{"formula": "HfZr2TiN4", "sg": "C2", "xc": "r2SCAN", "remark": "doubtful: it includes the strain energy of another functional's geometry", "energy relative to the Pmm2 order with 62% unlike pairs [meV/atom]": -8.353}